DFT results

CoWZrSi₂ (I4̄m2), (100)-oriented surface, 7.5 Å thin film by SevenNet-0 (machine-learned potential) => E_surf 2.1 J/m2
Mo₂W₃Nb₄ (P3̄m1), (101̄0)-oriented surface, 11.7 Å thin film by DFT (r2SCAN) => computed band gap 0.0 eV
zinc-blende ZnPo, (110)-oriented surface, 11.1 Å thin film by hybrid DFT (HSE06) => mean NN distance 2.711 Å, height difference between the highest and lowest nuclei in the film 9.382 Å, shortest interatomic distance d_min 2.687 Å
BiLa₂O₅ (C2), neutral vacancy on the O sublattice (V_O) (site 4 of 5), supercell size: 32 atoms by hybrid DFT (HSE06) => computed maximum gap around the Fermi energy 2.573 eV, computed E_LUMO − E_HOMO 2.573 eV
AlIrTaLi (F4̄3m), (110)-oriented surface, 15.1 Å thin film by EV93 => workfunction 3.3 eV
TlLu₃C (Pm3̄m), La on the Lu site (La_Lu), on 1 of 24 sublattice sites by optB88-vdW (remark: doubtful: it includes the strain energy of another functional's geometry) => substitution energy E_sub 0.9 eV
MnInCu₂Se₄ (I4̄2m), Co on the Mn site (Co_Mn), on 1 of 4 sublattice sites by DFT-PBEsol => substitution energy E_sub 0.7 eV
W₃TaN₄ (P6̄m2), (112̄0)-oriented surface, 5.7 Å thin film by DFT (r2SCAN) => DOS near EF (about ±0.2 eV) 0.457 states/eV per atom